## Ni2InSbO6 (R3, No. 146)
r²SCAN+U results
gain of a spin spiral over the lowest collinear order: 0.0 meV per magnetic atom
twist of the spin spiral: 0 ° per nm
angle from collinear of the spiral's nearest spins that turn: 0.00 °
share of a twist's cost that competing couplings take away: 15 %